Simulation summary

When a free-standing (100) slab of polar orthorhombic (Pca21) Hf0.5Zr0.5O2 with 6 cation layers (polar axis c, Hf and Zr in alternate planes, 1×2 cell, bare, doped with 1 Ta for Hf and 1 N for O per 51 Å² cell, dopants in the outermost cation layer at the face with the lower vacuum level before doping) is calculated with LDA on r2SCAN+rVV10 geometries (remark: the same calculation in r2SCAN+rVV10 missed its lab check; the doped film is only metastable; the doped film is only metastable with the dopants in the middle), the segregation energy from the film center, negative if favorable is -0.675 eV per Ta.
When a freestanding (001)-oriented monoclinic HfO2 (P21/c) thin film with a thickness of 6 cation layers (2×1 surface cell, unpassivated surfaces, 1 Ta_Hf and 1 N_O co-doping per 53 Å² supercell, dopants in the first (outermost) cation layer) is calculated with LDA on r2SCAN+rVV10 geometries (remark: the same calculation in r2SCAN+rVV10 missed its lab check), the segregation energy from the film center, negative if favorable is -0.643 eV per Ta.